Computed values

HfZrO₄ (Pc), Au at the Hf position, μ_tot(q = -3) = 0 μB, μ_tot(q = -4) = 1 μB
functional: HISS
remark: it has rearranged away from the named sites; one charge is never the lowest (negative U); from an extrapolated curve; such values missed their lab check
relaxation energy (charge -4, from the geometry of charge -3): 1.60 eV
Huang Rhys factor (charge -4, from the geometry of charge -3): 65

4H-SiC (P63mc), Mg on Si's site next to P on C's site, on the quasi-cubic site of C and the quasi-cubic site of Si, net spin 2 μB at charge +1 and 1 μB at charge 0
functional: r²SCAN
remark: the spin is unsure; such values missed their lab check
relaxation energy (charge +1, from the geometry of charge 0): 0.21 eV
Huang Rhys factor (charge +1, from the geometry of charge 0): 3.2
effective phonon energy (charge +1, along the +1/0 configuration coordinate): 49 meV
relaxation energy (charge 0, from the geometry of charge +1): 0.25 eV
Huang Rhys factor (charge 0, from the geometry of charge +1): 3.8
effective phonon energy (charge 0, along the +1/0 configuration coordinate): 53 meV

diamond cubic Si (Fd-3m), S on Si's site next to Se on Si's site, net spin 1 μB at charge +1 and 0 μB at charge 0
functional: HSE
remark: depends on the cell's size; such values missed their lab check
relaxation energy (charge +1, from the geometry of charge 0): 0.01 eV
Huang Rhys factor (charge +1, from the geometry of charge 0): 0.62
effective phonon energy (charge +1, along the +1/0 configuration coordinate): 23 meV
relaxation energy (charge 0, from the geometry of charge +1): 0.01 eV
Huang Rhys factor (charge 0, from the geometry of charge +1): 0.60
effective phonon energy (charge 0, along the +1/0 configuration coordinate): 22 meV